Calculated properties

DD-RSH-CAM predicts that a Ca-for-Ga substitution in luzonite Ga0.75Al0.25As [P-43m] (an ordered alloy) has a distance from the Ca atom to its nearest neighbour, As (charge 0) of 2.75 Å, a displacement of the Ca atom from the lattice site (charge 0) of 0.41 Å, a distance from the Ca atom to its nearest neighbour, As (charge -1) of 2.72 Å and a displacement of the Ca atom from the lattice site (charge -1) of 0.05 Å.